Calculated properties

ScAl2N3 (Cm), neutral F interstitial, 36-atom cell
functional: B3LYP
computed maximum bandgap in the neighbourhood of the Fermi energy: 3.145 eV
computed energy of the lowest unoccupied state relative to the highest occupied state: 1.897 eV
total spin moment m_s of the cell: 1 μB
largest atomic spin magnetic moment: 0.465 μB

(100) Ru2 Si1 surface (C2/m, #12), 14.6 Å film
functional: HSE06
mean density of states in a window of roughly ±0.2 eV centred on E_F: 0.473 states/eV per atom

delta-Pd2Al3
functional: MVS
mean density of states in a window of roughly ±0.4 eV centred on E_F: 0.221 states/eV per atom

BaMg6Sn2 (P4/mmm), Al substituting for Mg (14-fold site), 1 in 24
functional: PBEsol
remark: doubtful
energy of substitution: 0.21 eV